{"formula": "CoN", "sg": "P-6m2", "xc": "MS-PBEl", "volume [Å³ per atom]": 7.9}
{"formula": "BiLi9Sb2", "sg": "Immm, No. 71", "case": "(001) biaxial strain, ε = -0.75%", "xc": "LDA", "remark": "doubtful", "mean electron effective mass [electron masses]": 0.37}
{"formula": "Nb2VCN2", "sg": "P-3m1, No. 164", "xc": "LDA", "calculated band gap [eV]": 0.00}
{"formula": "Cr2W4NbZrN4", "sg": "I4mm, No. 107", "case": "+2.4% axial strain in the [001] direction", "xc": "r²SCAN", "volume [Å³ per atom]": 11.9}
{"formula": "C18H14O2Se2", "sg": "P-1, No. 2", "case": "pressure: 4 GPa", "xc": "rVV10", "volume [Å³ per atom]": 9.0}
{"formula": "Cu2Pd3W", "sg": "P4/mmm, No. 123", "case": "(001) biaxial strain, ε = -2%", "xc": "r²SCAN", "calculated band gap [eV]": 0.00}
{"formula": "Ba2SrZr2TiO9", "sg": "P-3m1", "xc": "HSE06", "density [g/cm³]": 5.922, "mean distance to the nearest neighbour [Å]": 2.192, "lattice constant a [Å]": 5.797, "lattice constant c [Å]": 7.097, "mean distance from the Ti site to its 6 nearest neighbours [Å]": 1.976}
{"formula": "ordered PbSe0.8Te0.2", "sg": "P3m1, No. 156", "xc": "PBEsol", "hole mass (harmonic mean over directions) [m_e]": 0.298}
{"formula": "disodium oxide (Na2O)", "sg": "Fd-3m, No. 227", "case": "(111) biaxial strain, ε = -2%", "xc": "PBEsol", "energy relative to the unstrained cell [meV/atom]": 1.867, "mean in-plane stress, positive in tension [GPa]": -0.360}
{"formula": "Ni7GeAs2", "sg": "I4/mmm", "xc": "PBEsol", "volume [Å³ per atom]": 12.2}
{"formula": "Mn3Co2PtIr2", "sg": "Fmm2", "xc": "PBEsol", "remark": "not the ground state", "density [g/cm³]": 14.55, "mean distance to the nearest neighbour [Å]": 2.517, "lattice constant a [Å]": 7.303, "lattice constant b [Å]": 7.431, "lattice constant c [Å]": 7.253, "mean distance from the Ir site to its 12 nearest neighbours [Å]": 2.592}
{"formula": "Sr2Sc2O5", "sg": "P4/mmm", "case": "-2.25% biaxial strain in the (100) plane, other dimensions held", "xc": "r²SCAN", "calculated smallest direct gap [eV]": 2.540}
{"formula": "BiScNa2Se2S2", "sg": "P2/m, No. 10", "case": "(001) biaxial strain, ε = +0.5%", "xc": "LAK", "onset of strong absorption (10 per μm) [eV]": 2.830, "reflectance at 589 nm [%]": 24.78, "refractive index at 589 nm": 2.982, "extinction coefficient at 589 nm": 0.000, "refractive index at 193 nm": 0.960, "extinction coefficient at 193 nm": 1.975}
{"formula": "GaFe5Si2", "sg": "I4/mmm, No. 139", "xc": "PET-OMat-S (machine-learned potential)", "remark": "without LO-TO splitting", "highest zone-center phonon frequency [cm⁻¹]": 358}
{"formula": "VNbCaO6", "sg": "Cm, No. 8", "xc": "PBEsol", "remark": "doubtful", "hole mass (harmonic mean over directions) [m_e]": 3.728}
{"formula": "ZnSnSe2", "case": "ultrathin sheet, both in-plane lattice constants changed by +1.2%", "xc": "PBEsol", "remark": "doubtful", "electron affinity [eV]": 4.12}
{"formula": "Ga2Ag6Ca", "sg": "P4/mmm, No. 123", "xc": "WC", "formation energy [eV per atom]": -0.18}
{"formula": "SnBe2SiP4", "sg": "I-4, No. 82", "xc": "PET-OMAD-S (machine-learned potential)", "formation energy [eV per atom]": -0.30}
{"formula": "InAg7", "sg": "Pmmm, No. 47", "xc": "PBEsol", "bulk modulus [GPa]": 109}
{"formula": "W5V3", "sg": "Im-3m, No. 229", "case": "-2.4% axial strain in the [111] direction", "xc": "PBEsol", "density of states within about 0.2 eV of the Fermi level [states/eV per atom]": 0.550, "uniaxial stress, positive in tension [GPa]": -7.928}
{"formula": "MoNbS4", "sg": "Amm2", "xc": "r²SCAN", "density of states within about 0.4 eV of the Fermi level [states/eV per atom]": 0.368}
{"formula": "InPt6Co", "sg": "P4/mmm, No. 123", "case": "(001) biaxial strain, ε = -0.5%", "xc": "PBEsol", "remark": "not the ground state", "lattice constant a [Å]": 3.889, "lattice constant c [Å]": 7.921, "density [g/cm³]": 18.64, "mean distance to the nearest neighbour [Å]": 2.712, "shortest distance from Pt to its first shell of neighbours [Å]": 2.700, "longest distance from Pt to its first shell of neighbours [Å]": 2.853}
{"formula": "HgGeTe", "sg": "C2/m, No. 12", "case": "pressure: 0.5 GPa", "xc": "PBEsol", "calculated band gap [eV]": 0.00}
{"formula": "ordered Al0.5Ga0.5", "sg": "R-3m, No. 166", "case": "(0001) biaxial strain, ε = -0.5%", "xc": "LDA", "remark": "doubtful: the k-mesh, or the interpolation on it, may be too coarse", "lowest optical phonon at the zone centre (negative if imaginary) [cm⁻¹]": 88.98}